Se4 Sn1 Ti1, two-dimensional structure, both in-plane lattice constants changed by +1% by PBEsol (remark: doubtful) → DOS near E_F (about ±0.2 eV) 0.211 states/eV per atom
C3 Ge2 Si4 Zr1 in R3m, no. 160, at p = 3 GPa by PBEsol (remark: doubtful) → DOS near E_F (about ±0.2 eV) 0.317 states/eV per atom
B2 AlRu in Pm3̄m, no. 221 by PBE → DOS near E_F (about ±0.2 eV) 0.782 states/eV per atom, ⟨v_F⟩ 5.630 10⁵ m/s
Al2 I1 P1 in P6̄m2, no. 187 by LDA → DOS near E_F (about ±0.2 eV) 0.363 states/eV per atom
N2 Ta1 W1 in Pmm2, no. 25, (100)-plane biaxial strain: -1.5% by LDA → DOS near E_F (about ±0.2 eV) 0.395 states/eV per atom, ⟨v_F⟩ 5.301 10⁵ m/s
AgGaSeTe, sheet, on the lattice of InGaSeTe by WC → DOS near E_F (about ±0.2 eV) 0.669 states/eV per atom
purple plague (AuAl₂) in Fm3̄m, no. 225, at p = 6 GPa by LDA → DOS near E_F (about ±0.2 eV) 0.295 states/eV per atom, ⟨v_F⟩ 10.93 10⁵ m/s
C15 ThRu₂, (001) biaxial strain, ε_∥ = +2%, ε_⊥ = 0 by r2SCAN → DOS near E_F (about ±0.2 eV) 1.223 states/eV per atom, E_strain 16.10 meV atom⁻¹, mean in-plane stress σ_∥ (positive = tensile) 6.616 GPa
ordered Sc₀.₅In₀.₅Co₃N in P4/mmm, no. 123 by r2SCAN → DOS near E_F (about ±0.2 eV) 0.311 states/eV per atom, spin polarisation of the electronic states near the Fermi level -45.93 %, maximum local spin moment 1.274 Bohr magnetons
Co1 Fe1 Pd1 Rh1 in Pmmm, no. 47, same cell size and shape as FeCoPdNi by vdW-DF-cx → DOS near E_F (about ±0.2 eV) 1.063 states/eV per atom, ⟨v_F⟩ 3.097 10⁵ m/s, spin polarisation of the electronic states near the Fermi level 2.05 %, maximum local spin moment 2.692 Bohr magnetons
TaMo5 in Cmmm, +2% biaxial strain in the (001) plane by PBE (remark: doubtful: the average over energy may be far from the value at the Fermi level itself, and can even change the other way) → DOS near E_F (about ±0.2 eV) 0.547 states/eV per atom
cubic perovskite BaNbO3 in Pm-3m, +4.5% shear strain between [110] and [001] by PBEsol → DOS near E_F (about ±0.2 eV) 0.246 states/eV per atom, E_strain 6.847 meV atom⁻¹, shear stress 3.661 GPa
hcp Au in P63/mmc by PBEsol+D3 (remark: doubtful) → DOS near E_F (about ±0.2 eV) 0.318 states/eV per atom
K1 La1 O6 Ru2 in I4̄2m, no. 121 by PBEsol → DOS near E_F (about ±0.2 eV) 0.632 states/eV per atom, spin polarisation of the electronic states near the Fermi level -14.58 %, maximum local spin moment 1.005 Bohr magnetons
PtRu3GeSi3 in Pm by LDA → DOS near E_F (about ±0.2 eV) 0.488 states/eV per atom
Ba1 Si1 in Cmcm, no. 63, (001)-plane biaxial strain: +1.5% by PBEsol → DOS near E_F (about ±0.2 eV) 0.380 states/eV per atom, E_strain 3.257 meV atom⁻¹, mean in-plane stress σ_∥ (positive = tensile) 1.133 GPa